Calculated properties

At the SevenNet-l3i5 (machine-learned potential) level, rhombohedral BiFeO$_3$ (under biaxial strain of +2.25% in the (0001) plane) shows a strain-induced change in total energy of 10.70 meV per atom and an average in-plane normal stress (+ tensile, − compressive) of 5.796 GPa.

According to HSE, Cd$_4$Se$_3$Te (space group No. 156) (under biaxial strain of +2.4% in the (0001) plane) has a calculated direct band gap of 0.990 eV.